1. TiPtSSe3 [Pm]: optB88-vdW (remark: doubtful: the gap is so narrow that the bands may be crossed or inverted) theoretical direct band gap 0.443 eV
2. NaSrSCl [R3m]: r²SCAN m_e* 0.38 mₑ
3. BSi2Sb [I-42d]: r2SCAN+rVV10 (remark: doubtful: it includes the strain energy of another functional's geometry) E_form 0.13 eV atom⁻¹
4. Y4Au3Li [P4/mmm]: LDA+SOC mean density of states in a window of roughly ±0.2 eV centred on E_F 0.697 states/eV per atom
5. Al3P2Sb [I-4m2]: GGA-PBEsol lowest q = 0 optical phonon frequency ν_opt (minus sign if imaginary) 77.52 cm⁻¹, orientation-averaged phonon thermal conductivity at room temperature 25.43 W/(m·K), lattice thermal conductivity perpendicular to the c axis at room temperature 30.65 W/(m·K), mean phonon thermal conductivity κ_ph at room temperature, excluding phonon-isotope scattering 25.73 W/(m·K)
6. Rb2CdZnP2 [P-6m2]: r²SCAN orientation-averaged phonon thermal conductivity at room temperature 1.390 W/(m·K), lattice thermal conductivity perpendicular to the c axis at room temperature 1.755 W/(m·K), c-axis κ_lat at room temperature 0.660 W/(m·K), mean phonon thermal conductivity κ_ph at room temperature, excluding phonon-isotope scattering 1.400 W/(m·K)
7. cesium magnesium bromide (CsMgBr3) [P63/mmc]: HSE06 lowest q = 0 optical phonon frequency ν_opt (minus sign if imaginary) 25.33 cm⁻¹
8. SrSnH6 [Fm-3m]: DD-RSH-CAM theoretical direct band gap 4.874 eV